Calculated properties

PET-OMAD-S (machine-learned potential) run on In2Al4N3P3 (Cm) finished: formation enthalpy = -0.3 eV/atom
optPBE-vdW run on orthorhombic ICl (iodine(I) chloride) (Cmcm, no. 63), substitutional Se impurity at the I site (SeI), 1 in 16 (remark: doubtful) finished: calculated width of the largest electronic gap close to EF = 0.734 eV